Calculated properties

[HSE06 on r2SCAN geometries] amorphous Ga2O3, Ga atom (neighbours O at 1.80, 1.82, 1.84 and 1.85 Å; nearest metal Ga at 2.83 Å; 2.65 Å from the defect) at interstitial H (charge 0; as H on metal; nearest metals Ga at 1.8 Å, Ga at 2.2 Å, Ga at 2.6 Å, Ga at 2.8 Å and Ga at 3.4 Å) (remark: a learned potential made the glass; this form is never the stable one in HSE06): local s spin magnetization inside the PAW sphere = -0.001 electrons, p component of the local spin magnetization in the PAW sphere = -0.002 electrons, local d spin magnetization in the PAW sphere = 0.000 electrons
[rev-vdW-DF2] Ir(Me-amd)(CO)2 adsorbed on Al/Ir-terminated IrAl(110), Me-amd: N,N'-dimethylacetamidinate (remark: this method missed its lab check on binding energies): adsorption free energy in the harmonic approximation at 200 °C and 10 Pa = -1.34 eV, adsorption free energy in the harmonic approximation at 300 °C and 10 Pa = -1.00 eV, adsorption free energy in the harmonic approximation at 400 °C and 10 Pa = -0.65 eV
[rev-vdW-DF2] surface reaction CH2C(CH)O_ads → CH2C(C)O_ads + H_ads on single-crystal Ru(10-11) (remark: not checked against measurements): ΔE_rxn (species adsorbed separately) = -0.49 eV
[PBEsol on rescaled r2SCAN geometries] nickel silicide (NiSi) [Pnma], Pt-Pt pair (Pt on Ni's site), MnP structure, 96-atom host supercell, relaxed distance 2.74 Å, ideal site distance 2.65 Å, 3 common host neighbors (remark: not checked against measurements): binding energy (positive for attraction) = -0.031 eV
[ωB97M-V//ωB97X-D3(BJ)] reactant complex of the gas-phase ligand exchange AlH(CH3)2 + AlH(CH3)2 → AlH2(CH3) + Al(CH3)3, singlet state (remark: not checked against measurements): enthalpy relative to the separated reactants at 298 K = -139.2 kJ mol⁻¹
[r2SCAN + transition-state theory] H_i in low-density a-InGaZnO4 (ρ = 5.24 g/cm³), sample average (remark: a learned potential made the glass; the activation energy is too high, to judge by measurements): log10 D (cm²/s) at 100 °C, q = +1 = -18.4, log10 D (cm²/s) at 200 °C, q = +1 = -14.9, log10 D (cm²/s) at 300 °C, q = +1 = -12.7, log10 D (cm²/s) at 400 °C, q = +1 = -11.1
[rev-vdW-DF2] Al(CH3)3Cl on W(110) (remark: a bond is so stretched that an adsorbate may be little more than its pieces; some starts fell apart, so it may be short-lived): q_Bader(ads) = -0.76 e, change in work function due to adsorption of one adsorbate per 1.14 nm² = -0.57 eV, largest harmonic frequency of the adsorbed species = 3012 cm-1
[RPBE//rev-vdW-DF2] the reaction NH3* + I* → NH2* + HI* on Si-terminated TiSi(210) (axes b < c < a) (remark: a lower minimum lies just before the saddle): transition-state energy relative to the separately adsorbed reactants = 1.65 eV
[ωB97X-D3(BJ)] gaseous GeCl4(NHMe2), name: tetrachloro(dimethylamine)germanium: maximum Cl-Ge-N angle = 179 °
[HSE] tetragonal ZrO2:In,Nb (P42/nmc, 6.25% In and 6.25% Nb relative to all cations), zero stress, one Zr28In2Nb2O64 special quasirandom structure (SQS) (remark: not checked against measurements): calculated band-gap energy (counting any defect levels) = 4.97 eV
[rev-vdW-DF2] rhodium silicide (Rh2Si) [Pnma], (101) slab, outer planes as cut: Si/Rh/Rh/Rh at depths of 0.0/0.2/0.5/0.7 Å, number 2 by rising energy of 2 such terminations, which differ deeper down, axes: 5.5 × 3.9 × 7.4 Å (remark: not checked against measurements): work function φ = 5.08 eV
[r²SCAN] amorphous multicomponent oxide with In, Ga and Zn cations in a mole ratio of 3:1:1, O atom (bonded to 4 In; 3.81 Å from the defect) at an O vacancy holding one H (charge +1; as H on metal; the missing O was bonded to 3 In and 1 Ga; nearest metals Ga at 2.0 Å, In at 2.3 Å, In at 2.4 Å, In at 2.5 Å and In at 2.9 Å) (remark: such values missed their lab check; a learned potential made the glass): C_Q (e²qQ/h) of ¹⁷O = -2.38 MHz, quadrupolar asymmetry = 0.36